- short-circuited W(110)/Hf$_{0.5}$Zr$_{0.5}$O$_{2}$(001)/W(110) capacitor with a polar Pca2_1 film, 8 cation planes thick, ordered alloy, bcc W strained to fit the film, abrupt single-domain model, polarization counted from cubic fluorite, polarized from bottom to top, with one added O atom in the bottom electrode, one per 79 Å², neutral cell: r2SCAN+rVV10 (remark: not checked against measurements; the added atom left the layer that it was put in) shortest relaxed distance from the inserted O to a W 1.97 Å, distance from the added O to the nearest O (after relaxation) 2.42 Å